Computed values

r²SCAN gives Sb on Ru's site in RuAl [Pm-3m] a net Bader charge of antimony of -0.72 e, a local magnetic moment on Sb of 0 μB, a defect relaxation volume of 9.0 Å³, a minimum Sb-Al distance of 2.80 angstrom and a minimum Sb-Ru distance of 2.88 angstrom.
r²SCAN gives Pt-site Sb at the energy barrier top for 1/6[11-2] shear on (111) in Pt [Fm-3m, No. 225] a Bader charge on Sb at the site closest to the fault plane of 1.10 e, a distance between antimony and its closest atom, for Sb on the site nearest the fault plane of 2.775 angstrom, a QTAIM charge of Sb at a site remote from the fault of 1.13 e, a Sb nearest-neighbour distance far from the fault plane of 2.796 angstrom and a defect relaxation volume away from the fault, in the bulk-like region of 4.4 Å³.